[DFT-HSE06] IrTa (Pmma, #51), substitutional tungsten impurity at the iridium site (site 1 of 2), 8.33% W-doped: density of states within about 0.4 eV of the Fermi level = 0.578 states/eV per atom
[DFT-r2SCAN] ordered RhGe0.75Si0.25 (Pm, #6): density of states within about 0.4 eV of the Fermi level = 0.422 states/eV per atom
[DFT-r2SCAN] Ru7Si6Zr4 (Im-3m, #229), neutral silicon antisite on the ruthenium site (12-fold site), calculated in a cell of 34 atoms: density of states within about 0.4 eV of the Fermi level = 0.469 states/eV per atom
[OFR2] HfTiN2 (R-3m): density of states within about 0.4 eV of the Fermi level = 0.401 states/eV per atom
[r2SCAN+SOC] In3Zr5 (Cmmm, #65), substitutional magnesium impurity at the indium site (next to 4 In and 8 Zr), 8.33% Mg-doped: density of states within about 0.4 eV of the Fermi level = 0.877 states/eV per atom
[BEEF-vdW] Co2CuMnN (P2/m, #10): density of states within about 0.4 eV of the Fermi level = 0.910 states/eV per atom, spin polarisation near the Fermi level = -28.14 %, largest spin moment on one atom = 3.128 μB
[BEEF-vdW] Cs3O4Pt (I4/mmm, #139), substitutional selenium impurity at the oxygen site, substituted fraction x = 1/16: density of states within about 0.4 eV of the Fermi level = 0.983 states/eV per atom
[DFT-r2SCAN] HfNTa2 (P4/nmm, #129): density of states within about 0.4 eV of the Fermi level = 0.635 states/eV per atom
[DFT-HSE06] AlC4Ti8 (C2/m, #12): density of states within about 0.4 eV of the Fermi level = 0.414 states/eV per atom
[BEEF-vdW] Y3CuO (Cmcm): density of states within about 0.4 eV of the Fermi level = 0.799 states/eV per atom
[r2SCAN+rVV10+SOC] Pt5PdSe12 (C2/m), Br substituting for Se (site 4 of 4), 1 in 24: density of states within about 0.4 eV of the Fermi level = 0.200 states/eV per atom
[r2SCAN+D3(BJ)] Ca2RhIn3 (R-3m), Ti substituting for Ca, 1 in 8: density of states within about 0.4 eV of the Fermi level = 0.539 states/eV per atom, spin polarisation near the Fermi level = 12.10 %, largest spin moment on one atom = 1.718 μB
[DFT-HSE06] C3Ge8Si5 (Cm, #8), substitutional arsenic impurity at the silicon site (site 1 of 5), substituted fraction x = 1/15: density of states within about 0.4 eV of the Fermi level = 0.112 states/eV per atom
[r2SCAN+SOC] AuLa2Pt2 (P4/mbm, #127), neutral interstitial hydrogen, calculated in a cell of 30 atoms: density of states within about 0.4 eV of the Fermi level = 0.491 states/eV per atom
[rMS-RPBEl] Te3Zr (P2_1/m, #11): density of states within about 0.4 eV of the Fermi level = 0.291 states/eV per atom
[DFT-PBEsol] ordered Sc3AsTe1.5Se0.5 (C2/m, #12), neutral selenium antisite on the arsenic site, calculated in a cell of 36 atoms: density of states within about 0.4 eV of the Fermi level = 0.503 states/eV per atom